- c-In2O3, Mg dopant on an In site neighboring an interstitial F atom, charge -1, spin 1/2, on the In site with 6 O at a mean 2.18 Å, about C1 symmetry, nucleus: In with 6 O at 2.12 to 2.25 Å, 3.52 Å from the atom with the most spin: PBEsol on HSE06 geometries (remark: a lower, rearranged state exists; the isotropic part lacks core polarization) Fermi contact hyperfine parameter a of ¹¹⁵In -25.4 MHz, axial hyperfine parameter b for indium-115 (with A∥ = a + 2b) 0.66 MHz
- diamond (C), substitutional Ag, charge -2, spin 1/2, about Cs symmetry, nucleus: C with 4 C at 1.49 to 1.56 Å, 1.49 Å from the atom with the most spin, mean of 3 alike: r2SCAN on HSE06 geometries (remark: in a test radical the isotropic part was over 25% off the all-electron value) A_iso(¹³C) -18.5 MHz, dipolar ¹³C hyperfine coupling constant T (A∥ = a_iso + 2T) -0.53 MHz
- amorphous ternary oxide containing indium and gallium in a mole ratio of 3 to 1, O atom (bonded to 4 In; 2.68 Å from the defect) at interstitial H (charge -1; as H on metal; nearest metals In at 1.8 Å, In at 2.1 Å, In at 2.3 Å, In at 2.8 Å and In at 3.5 Å): DFT (r2SCAN) (remark: not checked against measurements; a learned potential made the glass; usually not the lowest form at this charge; without the cell's charged background, about 0.2 eV higher per unit of positive charge; with the core hole its sign may differ) initial-state ΔBE(O 1s) vs. the O mean in the defect-free film -0.21 eV, ΔE_B(O 1s, initial state) with respect to the same site in the defect-free cell -0.10 eV
- amorphous oxide with a metal composition of In:Ga:Zn = 1:3:2, Ga atom (bonded to 4 O; 2.99 Å from the defect) at interstitial H (charge -1; as a hydroxyl; nearest metals Ga at 2.4 Å, Zn at 2.5 Å, In at 2.6 Å, Zn at 2.8 Å and Zn at 2.8 Å): DFT (r2SCAN) (remark: such values missed their lab check; a learned potential made the glass; metals trap two of the electrons, and in HSE06 such forms are almost never as stable as charge +1) ⁷¹Ga quadrupole coupling constant (C_Q) 18.4 MHz, EFG asymmetry parameter η 0.45